[PBEsol+DMFT] LaZrNi8B2 in P6/mmm, Cu substituting for Ni (12-fold site), 1 in 24: largest paramagnetic-state d-shell local moment at long times = 0.113 μ_B, max. d-shell μ_inst = 1.044 μ_B
[HSE12s] Sr2RhZn in R3m, (11-20) surface, 6.5 Å film (remark: doubtful: it includes the strain energy of another functional's geometry): surface energy per unit area = 0.65 J m-2
[HSE06] hexagonal calcium manganese gallium germanide Ca3MnGa3Ge2 (10-10) surface in #189, 6.0 Å thick film: magnetization M = 0.46 μB per atom
[HSEsol] tetragonal scandium titanium phosphide ScTiP (100) surface in #129, 13.0 Å thick film: near-Fermi-level density of states (DOS, window half-width ≈ 0.2 eV) = 0.731 states/eV per atom
[PBEsol] monoclinic intermetallic Ba3Pt7Ga2 in #12 (remark: doubtful: it relaxed to a cell whose proportions differ from the given one's by over 8%): C33 = 202.5 GPa, C44 = 44.99 GPa, VRH Poisson's ratio = 0.316, longitudinal wave speed c_L in a polycrystal = 3.763 km/s, speed of sound (shear waves, polycrystal) = 1.952 km/s, elastic-constant Debye temperature T_D = 240.6 K
[LDA] Zr2TiGeO8 in Imm2 (remark: doubtful: it includes the strain energy of another functional's geometry): heat of formation = -3.15 eV/atom
[rMS-RPBEl] TaWS2Se2, antimony dopant on a selenium site (next to 1 Ta and 2 W) in a sheet, 1/12 substitution (remark: doubtful: it includes the strain energy of another functional's geometry): substitutional energy = 1.71 eV
[PBEsol] monoclinic intermetallic Zr3TaMn8 in #8, rhenium dopant on a manganese site (site 3 of 4), 1/24 substitution: near-Fermi-level density of states (DOS, window half-width ≈ 0.4 eV) = 1.243 states/eV per atom, DOS spin polarization near E_F = 18.77 %, net spin magnetic moment per cell = 16.68 μ_B, largest single-site spin moment (m_max) = 1.009 μ_B
[HSE06] cubic intermetallic TiAl12 (001) surface in #204, 11.4 Å thick film: work function Φ = 4.20 eV
[HSE06] tetragonal intermetallic Au6Ag in #123: near-Fermi-level density of states (DOS, window half-width ≈ 0.4 eV) = 0.207 states/eV per atom
[HSE06] triclinic MgCd4S3Se2 in #1, neutral selenium vacancy (site 2 of 2), 30-atom supercell, referenced to the pure elements (remark: doubtful: it includes the strain energy of another functional's geometry): E_f = 2.65 eV
[r²SCAN+D3(BJ)] rhombohedral lanthanum zinc vanadium oxide La2ZnVO6 (11-20) surface in #148, 11.1 Å thick film: IP = 4.30 eV
[OFR2] TiMoCu in P4/nmm: computed band-gap energy = 0.00 eV
[rev-vdW-DF2] monoclinic intermetallic MgBi2 in #12: near-Fermi-level density of states (DOS, window half-width ≈ 0.4 eV) = 0.450 states/eV per atom
[rVV10] monoclinic aluminium thiophosphate (AlPS4) in #12: average electron effective mass = 0.62 mₑ
[r2SCAN] tetragonal barium palladium tin silicide BaPdSnSi2 in #107, cadmium dopant on a palladium site, 1/5 substitution: a-axis lattice constant = 4.674 Å, c = 10.58 Å, average bond length at the dopant site (5 nearest neighbors) = 2.807 Å, lattice volume change on a per-atom basis = 2.564 %
[r2SCAN] rutile VO2 in P42/mnm, Ti substituting for V, 1 in 8: near-Fermi-level density of states (DOS, window half-width ≈ 0.4 eV) = 0.392 states/eV per atom, DOS spin polarization near E_F = 99.54 %, net spin magnetic moment per cell = 7 μ_B, largest single-site spin moment (m_max) = 1.149 μ_B
[HSE06] orthorhombic intermetallic V2Ni3 (100) surface in #63, 6.3 Å thick film: magnetization M = 1.17 μB per atom
[HSE06] rhombohedral barium lanthanum oxide Ba3La4O9 in #146, phosphorus dopant on an oxygen site (site 3 of 3), 1/18 substitution: computed largest E_g near the Fermi energy = 1.689 eV, computed electronic gap between occupied and empty levels = 1.173 eV, net spin magnetic moment per cell = 1 μ_B, largest single-site spin moment (m_max) = 0.629 μ_B
[r²SCAN+SOC] NbIrZn in P-62m, Li substituting for Zn, 1 in 9: near-Fermi-level density of states (DOS, window half-width ≈ 0.4 eV) = 0.634 states/eV per atom
[HSE06] Ta2RuNiSi2 in R3m (remark: doubtful): directionally averaged hole effective mass (harmonic mean) = 0.692 mₑ
[rVV10] 2H-niobium(IV) selenide in #194, germanium dopant on a selenium site, 1/16 substitution: substitutional energy = 2.34 eV
[r2SCAN] tetragonal lanthanum copper phosphide LaCu2P2 (100) surface in #129, 6.3 Å thick film: surface energy per unit area = 0.92 J m-2
[r²SCAN+rVV10] vanadium(IV) selenide (VSe2), 2D form: largest single-site spin moment (m_max) = 1.137 μ_B